Computed values

formula  space group  case  method  result
hexagonal Ti$_4$AlC$_2$Se  P$\bar{6}$m2  -  r2SCAN  lattice parameter along the a axis 3.164 angstrom; cell length c 12.66 angstrom; density ρ 4.863 g/cm^3; ⟨d$_{NN}$⟩ 2.292 angstrom
cubic Zn$_4$P$_6$N$_{12}$S  I$\bar{4}$3m  -3% uniaxial strain along [111]  r2SCAN  m$_e$* 0.87 m0